DFT results

We ran r²SCAN+rVV10 on Pd8AuBi2 (space group C2/m) and found that its net magnetization is 0.00 μB per atom. When cubic Co1 Cu1 Pd6 (space group Fm-3m) is calculated with r2SCAN, the E_f is -0.02 eV atom⁻¹. We ran r2SCAN on Ba2ZnTeO6 (space group R-3m) and found that its net magnetization is 0.00 μB per atom. When monoclinic Lu7 O32 Sc1 W8 (space group C2) is calculated with r²SCAN+U, the E_f is -2.94 eV atom⁻¹.